Calculated properties

At the r2SCAN+rVV10 level, glassy aluminum zirconium gallium hafnium oxide (Al0.39Zr0.39Ga0.17Hf0.05O1.72) (remark: a learned potential made the glass) shows a density of 4.948 g/cm³, a Young's modulus of 144 GPa, a mean coordination of the cations of 5.45, a mean bond length of 1.991 Å and a formation energy of -3.24 eV/atom.

At the r2SCAN with HSE06's shift level, glassy tin indium zinc silicon oxide (Sn0.38In0.26Zn0.22Si0.14O1.65) (remark: a learned potential made the glass) shows a refractive index at 633 nm of 1.980.

According to r2SCAN+rVV10, amorphous Si55Ge40Ti5 oxide (remark: a learned potential made the glass) has a density of 2.889 g/cm³, a Young's modulus of 57.2 GPa, a mean coordination of the cations of 4.04, a mean bond length of 1.684 Å and a formation energy of -2.47 eV/atom.

At the DFT-r2SCAN level, amorphous Al60Hf31Ta9 oxide (remark: a learned potential made the glass) shows a static dielectric constant of 12.5.

At the r2SCAN with HSE06's shift level, amorphous Sn46Si21W18Zn15 oxide (remark: a learned potential made the glass) shows a theoretical Tauc gap of 3.82 eV and a refractive index at 633 nm of 1.908.

At the DFT-r2SCAN level, glassy hafnium lanthanum silicon oxide (Hf0.6La0.27Si0.13O1.865) (remark: a learned potential made the glass) shows a static dielectric constant of 18.1.

At the DFT-r2SCAN level, glassy zirconium titanium aluminum oxide (Zr0.56Ti0.23Al0.21O1.895) (remark: a learned potential made the glass) shows a static dielectric constant of 21.5.

According to r2SCAN with HSE06's shift, amorphous Ge32As12Se28Te28 (remark: a learned potential made the glass; this method failed a lab check: Tauc gap, between like materials) has a theoretical Tauc gap of 0.973 eV.

According to DFT-r2SCAN, a-Co-W-Zr (13 at.% W and 11 at.% Zr, balance Co) (remark: a learned potential made the glass) has a density of 10.28 g/cm³, a mean bond length of 2.624 Å and a formation energy of 0.110 eV/atom.

According to DFT-r2SCAN, glassy silicon barium oxide (Si0.64Ba0.36O1.64) (remark: a learned potential made the glass) has a static dielectric constant of 8.39.

At the r2SCAN+rVV10 level, glassy aluminum germanium silicon oxide (Al0.62Ge0.2Si0.18O1.69) (remark: a learned potential made the glass) shows a density of 3.360 g/cm³, a Young's modulus of 128 GPa, a mean coordination of the cations of 4.48, a mean bond length of 1.781 Å and a formation energy of -2.82 eV/atom.

According to r2SCAN with HSE06's shift, glassy ITO (Sn:In = 73:27) (remark: a learned potential made the glass) has a theoretical Tauc gap of 2.06 eV and a refractive index at 633 nm of 2.123.

At the DFT-r2SCAN level, glassy zinc indium gallium zirconium oxide (Zn0.36In0.35Ga0.23Zr0.06O1.35) (remark: a learned potential made the glass) shows a static dielectric constant of 14.9.

According to DFT-r2SCAN, amorphous Ge40Te35S25 (remark: a learned potential made the glass) has a static dielectric constant of 20.3.

At the r2SCAN with HSE06's shift level, amorphous Al68Si20Lu12 oxynitride with 37% N (remark: a learned potential made the glass) shows a theoretical Tauc gap of 4.89 eV and a refractive index at 633 nm of 1.867.

At the r2SCAN with HSE06's shift level, glassy Se-Ge-S (29 at.% Ge and 25 at.% S, balance Se) (remark: a learned potential made the glass; this method failed a lab check: Tauc gap, between like materials) shows a theoretical Tauc gap of 1.82 eV.